Simulation summary

Formula  System  Functional  Result
second transition state in the aqueous cleavage of the Si-N bond of Si(NHSiH3)3-NH2 (a cluster model of silicon nitride) by HF with H3PO4  3 further explicit waters, etchant at 1 mol/L, its parts already together, associative path; at this point: H transfer  B3LYP-D4/C-PCM  Si–N(leaving group) distance 2.012 angstrom; absolute value of the imaginary frequency 658 cm-1
second transition state in the aqueous cleavage of the Si-N bond of SiH(NH2)2-NHSiH3 (a cluster model of hydrogen-rich nitride or polysilazane) by HF  3 further explicit waters, etchant at 1 mol/L, associative path; at this point: H transfer  B3LYP-D4/C-PCM  Si–N(leaving group) distance 1.722 angstrom; absolute value of the imaginary frequency 432 cm-1
fourth transition state in the aqueous cleavage of the Si-N bond of Si(OH)3-NH2 (a cluster model of silicon nitride) by OH⁻  1 further explicit water, etchant at 1 mol/L, associative path; at this point: Si-N breaks  B3LYP-D4/C-PCM  Si–N(leaving group) distance 2.430 angstrom; absolute value of the imaginary frequency 168 cm-1
the second intermediate in the aqueous cleavage of the Si-N bond of Si(NH2)3-NH2 (a cluster model of silicon nitride) by OH⁻  3 further explicit waters, etchant at 1 mol/L, associative path; at this point: adduct  B3LYP-D4/C-PCM  Si–N(leaving group) distance 2.217 angstrom; new Si–O bond length 1.704 angstrom; angle θ between the newly formed bond and the bond to the leaving group (LG) 179 °
TS for the gas-phase reaction of C6H5NH2 with cyclo[NHSiH2NHSiH2] to give C6H5NHSiH2NHSiH2NH2  singlet path; second reactant: a molecular model of a silazane ring of two Si; surface modeled: silicon nitride  ωB97X-D3(BJ)  incipient Si–N bond distance 1.90 angstrom; Mayer bond order (MBO) of the Si–N bond being formed 0.70
gas-phase reaction Si(CH3)2(N(CH3)2)2 + cyclo[CH2SiH2CH2SiH2] → Si(CH3)2(N(CH3)2)(CH2SiH2CH2SiH2N(CH3)2)  second reactant: a molecular model of a carbosilane ring of two Si; surface modeled: a low-k organosilicate  ωB97X-D3(BJ)  Si–N distance in the product (broken bond) 4.78 angstrom; Si–N Mayer bond order in the product (broken bond) 0.00; d(Si–C) of the new bond in the product 1.87 angstrom; Mayer bond order of the new Si-C bond in the product 1.06; d(Si–N) of the new bond in the product 1.73 angstrom; Mayer bond order of the new Si-N bond in the product 1.05
TS3 (Si–N bond cleavage by H2SO4, Si nitride model cluster Si(NHSiH3)3-NH2, aqueous phase)  3 further explicit waters, etchant at 1 mol/L, its parts already together, associative path; at this point: Si-N breaks  B3LYP-D4/C-PCM  Si–N(leaving group) distance 3.114 angstrom; absolute value of the imaginary frequency 59 cm-1
third transition state in the aqueous cleavage of the Si-N bond of Si(OH)3-NH2 (a cluster model of silicon nitride) by water (helped by ethylenediamine)  3 further explicit waters, etchant at 1 mol/L, associative path; at this point: Si-N breaks  B3LYP-D4/C-PCM  Si–N(leaving group) distance 2.435 angstrom; absolute value of the imaginary frequency 196 cm-1
fourth transition state in the aqueous cleavage of the Si-N bond of Si(OH)3-NHBH2 (a cluster model of SiBN) by HF with H3O⁺  3 further explicit waters, etchant at 1 mol/L, its parts already together, associative path; at this point: Si-N breaks  B3LYP-D4/C-PCM  Si–N(leaving group) distance 2.316 angstrom; absolute value of the imaginary frequency 191 cm-1
product complex of the gas-phase reaction Si(CH3)3(N(CH3)2) + HOSiH2OSiH2OH → Si(CH3)3(OSiH2OSiH2OH) + HN(CH3)2  singlet; second reactant: a molecular model of a pair of neighbouring silanols; surface modeled: silica  ωB97X-D3(BJ)  r(Si–N) of the scissile bond 4.03 angstrom; bond order (Mayer) of the Si–N bond broken on going from reactants to products 0.00; r(H–O) of the scissile bond 2.35 angstrom; bond order (Mayer) of the H–O bond broken on going from reactants to products 0.02; Si–O distance (bond formed in the reaction) 1.67 angstrom; Mayer bond order of the Si–O bond formed in the reaction 1.00
fourth transition state in the aqueous cleavage of the Si-N bond of Si(NH2)3-NH2 (a cluster model of silicon nitride) by H3PO4  3 further explicit waters, etchant at 1 mol/L, associative path; at this point: Si-N breaks  B3LYP-D4/C-PCM  Si–N(leaving group) distance 2.925 angstrom; absolute value of the imaginary frequency 122 cm-1
fourth transition state in the aqueous cleavage of the Si-N bond of SiF3-N(SiH3)2 (a cluster model of silicon nitride) by HO2⁻ (keeping its O-O bond)  3 further explicit waters, etchant at 1 mol/L, associative path; at this point: Si-N breaks  B3LYP-D4/C-PCM  Si–N(leaving group) distance 2.517 angstrom; absolute value of the imaginary frequency 98 cm-1
the first transition state in the aqueous cleavage of the Si-N bond of Si(OH)-NH at a corner of the cage Si4(NH)6, whose other corners bear H (a cluster model of silicon nitride) by acid hydrolysis with H3O⁺  3 further explicit waters, etchant at 1 mol/L, associative path; at this point: Si-O forms  B3LYP-D4/C-PCM  Si–N(leaving group) distance 1.912 angstrom; absolute value of the imaginary frequency 98 cm-1; Si···O distance for the bond being formed 2.447 angstrom; ∠(forming bond, bond to LG) 178 °
the third intermediate in the aqueous cleavage of the Si-N bond of Si(NH2)3-NHSiF3 (a cluster model of silicon nitride) by HF with H3O⁺  3 further explicit waters, etchant at 1 mol/L, its parts already together, associative path; at this point: adduct  B3LYP-D4/C-PCM  Si–N(leaving group) distance 1.736 angstrom; new Si–O bond length 1.648 angstrom; angle θ between the newly formed bond and the bond to the leaving group (LG) 127 °
first transition state (TS1) for breaking the Si-N bond of the Si3N4 model cluster Si(NH2)3-NHSi(OH)3 with HF in water  3 further explicit waters, etchant at 1 mol/L, associative path; at this point: Si-F forms  B3LYP-D4/C-PCM  Si–N(leaving group) distance 1.718 angstrom; absolute value of the imaginary frequency 132 cm-1; Si···F distance for the bond being formed 2.495 angstrom; ∠(forming bond, bond to LG) 84 °
first intermediate in the aqueous cleavage of the Si-N bond of Si(NH2)2(OH)-NH2 (a cluster model of silicon nitride) by F⁻  3 further explicit waters, etchant at 1 mol/L, associative path; at this point: adduct  B3LYP-D4/C-PCM  Si–N(leaving group) distance 1.780 angstrom; new Si–F bond length 1.819 angstrom; angle θ between the newly formed bond and the bond to the leaving group (LG) 87 °
the intermediate in the aqueous cleavage of the Si-N bond of Si(OH)3-NH2 (a cluster model of silicon nitride) by HCl  3 further explicit waters, etchant at 1 mol/L, its parts already together, associative path; at this point: adduct  B3LYP-D4/C-PCM  Si–N(leaving group) distance 1.881 angstrom; new Si–Cl bond length 2.434 angstrom; angle θ between the newly formed bond and the bond to the leaving group (LG) 180 °
third transition state in the aqueous cleavage of the Si-N bond of Si(NH2)3-NHSiH3 (a cluster model of silicon nitride) by OH⁻ with N(CH3)4⁺  3 further explicit waters, etchant at 1 mol/L, its parts already together, associative path; at this point: H transfer  B3LYP-D4/C-PCM  Si–N(leaving group) distance 1.927 angstrom; absolute value of the imaginary frequency 632 cm-1
seventh intermediate in the aqueous cleavage of the Si-N bond of Si(NHSiH3)F2-NHSiH3 (a cluster model of silicon nitride) by water (helped by H3PO4)  3 further explicit waters, etchant at 1 mol/L, associative path; at this point: adduct  B3LYP-D4/C-PCM  Si–N(leaving group) distance 1.988 angstrom; new Si–O bond length 1.675 angstrom; angle θ between the newly formed bond and the bond to the leaving group (LG) 87 °
second saddle point along the path for aqueous-phase Si–N cleavage by NH2O⁻ in a Si(NH2)2F–NHSiH3 cluster representing silicon nitride  3 further explicit waters, etchant at 1 mol/L, associative path; at this point: H transfer  B3LYP-D4/C-PCM  Si–N(leaving group) distance 1.746 angstrom; absolute value of the imaginary frequency 704 cm-1
first intermediate in the aqueous cleavage of the Si-N bond of Si(NH2)F2-N(SiH3)2 (a cluster model of silicon nitride) by HF with H3O⁺  3 further explicit waters, etchant at 1 mol/L, its parts already together, associative path; at this point: adduct  B3LYP-D4/C-PCM  Si–N(leaving group) distance 1.721 angstrom
second intermediate in the aqueous cleavage of the Si-N bond of Si(SiH3)(NH2)2-NHSiH3 (a cluster model of silicon-rich nitride) by F⁻  3 further explicit waters, etchant at 1 mol/L, associative path; at this point: adduct  B3LYP-D4/C-PCM  Si–N(leaving group) distance 2.056 angstrom; new Si–F bond length 1.740 angstrom; angle θ between the newly formed bond and the bond to the leaving group (LG) 178 °
third transition state in the aqueous cleavage of the Si-N bond of Si(NHSiH3)2(NH2)-NHSiH3 (a cluster model of silicon nitride) by HF with H3O⁺  3 further explicit waters, etchant at 1 mol/L, its parts already together, associative path; at this point: Si-N breaks  B3LYP-D4/C-PCM  Si–N(leaving group) distance 2.492 angstrom; absolute value of the imaginary frequency 156 cm-1
fifth transition state in the aqueous cleavage of the Si-N bond of Si(NHSiH3)(NH2)2-NHSiH3 (a cluster model of silicon nitride) by acid hydrolysis with H3O⁺  3 further explicit waters, etchant at 1 mol/L, associative path; at this point: Si-N breaks  B3LYP-D4/C-PCM  Si–N(leaving group) distance 2.508 angstrom; absolute value of the imaginary frequency 140 cm-1
the first transition state in the aqueous cleavage of the Si-N bond of Si(NH2)3-N(SiH3)2 (a cluster model of silicon nitride) by HF with HCl  3 further explicit waters, etchant at 1 mol/L, its parts already together, associative path; at this point: Si-O forms  B3LYP-D4/C-PCM  Si–N(leaving group) distance 1.695 angstrom; absolute value of the imaginary frequency 47 cm-1; Si···O distance for the bond being formed 2.668 angstrom; ∠(forming bond, bond to LG) 85 °
TS1 for Si–N cleavage by H3PO4 in the SiCN cluster model Si(CH2SiH3)(OH)2-NHSiH3 in aqueous solution  3 further explicit waters, etchant at 1 mol/L, associative path; at this point: Si-O forms  B3LYP-D4/C-PCM  Si–N(leaving group) distance 1.882 angstrom; absolute value of the imaginary frequency 39 cm-1; Si···O distance for the bond being formed 2.550 angstrom; ∠(forming bond, bond to LG) 171 °